Computed values

We ran HSE06 on r2SCAN geometries on an O atom (bonded to 1 Ga and 3 Zn; 3.15 Å from the defect) at an O vacancy (charge 0; the missing O was bonded to 3 In and 1 Zn; nearest metals In at 1.7 Å, Zn at 1.7 Å, In at 2.3 Å, In at 2.6 Å and Ga at 3.6 Å) in InGaZnO₄ in the amorphous phase (remark: such values missed their lab check; a learned potential made the glass) and found that its ¹⁷O C_Q is -2.95 MHz.